First-principles data

Task: estimate the DFT-PBE result for a substitutional gallium impurity at the silicon site (GaSi) in ordered MgGe0.5Si0.5N2 in P21, monoclinic (1 out of 4).
Answer: cell spin magnetic moment 0.942 Bohr magnetons and maximum spin magnetic moment on a single atom 0.074 Bohr magnetons

Task: estimate the DFT-PBEsol result for a neutral Tl vacancy in TlBiSe2 in R-3m (under +1.2% of biaxial strain in the (0001) plane (on the ordered crystal's own axes), 28-atom cell).
Answer: avg. 1NN radial relaxation around the defect (+ outward, − inward) 0.016 Å and largest displacement of a host atom 0.059 Å

Task: estimate the DFT-PBEsol result for a neutral Al interstitial in Al4P3As in R3m (48-atom cell).
Answer: cell spin magnetic moment 0.996 Bohr magnetons and maximum spin magnetic moment on a single atom 0.057 Bohr magnetons

Task: estimate the DFT-r2SCAN result for a substitutional tellurium impurity at the selenium site (TeSe) (next to 3 Ta) in TaMoSe4 in P-6m2, hexagonal (1 out of 16) (remark: doubtful: it includes the strain energy of another functional's geometry).
Answer: substitution energy E_sub 0.9 eV

Q: What does PBE+D3 give for monoclinic GaTe (remark: doubtful: it includes the strain energy of another functional's geometry)?
A: The E_f is -0.4 eV atom⁻¹.
As measured, it has a formation enthalpy of -78.8 kJ/mol (298 K, calorimetry).

Q: What does MACE-MPA-0 (machine-learned potential) give for Sr2HfSnO6 in I4/m, tetragonal?
A: The average volume per atom is 14 Å³/atom.

Q: What does DFT-PBEsol give for the PdNiGeSi (001) surface in P21, monoclinic (5.6 Å thick film)?
A: The D(E) averaged from about 0.2 eV below to about 0.2 eV above EF is 0.496 states/eV per atom.

Task: estimate the PET-MAD-S 1.6 (machine-learned potential) result for ordered Ba0.75Sr0.25Si2 in R32, rhombohedral.
Answer: GH 31.41 GPa, isotropic Young's modulus in the Voigt–Reuss–Hill (VRH) scheme 78.88 GPa, ω_max(Γ) of the simulation cell 361.7 cm^-1, ΔE_mix vs. P4332 BaSi2 and P4332 SrSi2 1.469 meV atom⁻¹, Voigt-Reuss-Hill Poisson ratio ν_VRH 0.256 and longitudinal sound velocity vl (polycrystalline) 4.866 km s⁻¹

Task: estimate the DFT-PBE result for Sn2SiGeO8 in Pm.
Answer: bulk modulus B0 199 GPa

Task: estimate the r²SCAN+D3(BJ) result for the AgInSn (11-20) surface in P3m1, trigonal (3.5 Å thick film) (remark: doubtful: it includes the strain energy of another functional's geometry).
Answer: surface formation energy 0.7 J/m²

Q: What does DFT-PBEsol give for Ge2N2O in Cmc21, orthorhombic?
A: The calculated maximum gap around the Fermi energy is 2.674 eV and the calculated gap between the highest occupied and lowest unoccupied levels is 2.674 eV.

Task: estimate the DFT (LDA) result for Nb4CN3 in Cmm2, orthorhombic.
Answer: unit cell dimension a 5.662 Å, b-axis length 5.885 Å and c 5.092 Å

Task: estimate the PBE+U result for Mg2CuZnO4 in Pmmm, orthorhombic.
Answer: D(E) averaged from about 0.4 eV below to about 0.4 eV above EF 0.271 states/eV per atom

Q: What does HSE03 give for the YScN2 (110) surface in P4/mmm, tetragonal (11.7 Å thick film)?
A: The EA is 2.8 eV.

Task: estimate the r²SCAN+rVV10 result for a two-dimensional crystal of AsP.
Answer: E_vac − E_VBM 4.7 eV

Task: estimate the DFT-PBEsol result for the L21 Co2FeAl (110) surface (6.0 Å thick film).
Answer: surface formation energy 2.6 J/m²